Calculated properties

We ran PBEsol on HSE06 geometries on a Cu interstitial defect in monoclinic hafnium oxide (P21/c, monoclinic) (charge 0, spin 1/2, about C1 symmetry, nucleus: Hf with 7 O at 2.04 to 2.29 Å, 4.29 Å from the atom with the most spin) (remark: hardly checked against measurements for such a metal; this charge is never the stable one; the orbital term is left out, and may be large; the isotropic part lacks core polarization) and found that its isotropic component of the ¹⁷⁷Hf hyperfine tensor is 48.1 MHz and its ¹⁷⁷Hf anisotropic hyperfine parameter b (A∥ = a + 2b) is 1.40 MHz.